Calculated properties

Calculations on Ca<sub>3</sub>Zn<sub>4</sub>Sn<sub>4</sub> (Immm) with r²SCAN yield a reflectance (λ = 450 nm) of 62 %, a reflectance (λ = 550 nm) of 60 %, a reflectance (λ = 633 nm) of 59 % and a reflectance (λ = 650 nm) of 58 %. With r²SCAN, we obtain for Mg<sub>5</sub>Ni<sub>6</sub>Ge (Immm) a reflectance (λ = 450 nm) of 44 %, a reflectance (λ = 550 nm) of 47 %, a reflectance (λ = 633 nm) of 55 % and a reflectance (λ = 650 nm) of 56 %. Calculations on LuHCl (R-3m) with r2SCAN+rVV10 yield a reflectance (λ = 450 nm) of 29 %, a reflectance (λ = 550 nm) of 28 %, a reflectance (λ = 633 nm) of 25 % and a reflectance (λ = 650 nm) of 25 %. Calculations on Tb<sub>2</sub>AuAl<sub>6</sub>Si<sub>4</sub> (R-3m) with r²SCAN yield a reflectance (λ = 450 nm) of 48 %, a reflectance (λ = 550 nm) of 48 %, a reflectance (λ = 633 nm) of 51 % and a reflectance (λ = 650 nm) of 51 %. Calculations on Rb<sub>2</sub>PtI<sub>5</sub> (Cmmm) with r2SCAN+rVV10 yield a reflectance (λ = 450 nm) of 10 %, a reflectance (λ = 550 nm) of 20 %, a reflectance (λ = 633 nm) of 27 % and a reflectance (λ = 650 nm) of 32 %. Calculations on ordered SrAu<sub>2</sub>In<sub>0.5</sub>Al<sub>1.5</sub> (P-4m2) with r²SCAN yield a reflectance (λ = 450 nm) of 67 %, a reflectance (λ = 550 nm) of 74 %, a reflectance (λ = 633 nm) of 68 % and a reflectance (λ = 650 nm) of 68 %. Calculations on La<sub>3</sub>Rh<sub>2</sub>Sn<sub>7</sub> (Cmmm) with r²SCAN yield a reflectance (λ = 450 nm) of 49 %, a reflectance (λ = 550 nm) of 55 %, a reflectance (λ = 633 nm) of 54 % and a reflectance (λ = 650 nm) of 54 %. Calculations on LaPt<sub>2</sub>In<sub>5</sub> (Immm) with r²SCAN yield a reflectance (λ = 450 nm) of 61 %, a reflectance (λ = 550 nm) of 61 %, a reflectance (λ = 633 nm) of 62 % and a reflectance (λ = 650 nm) of 62 %.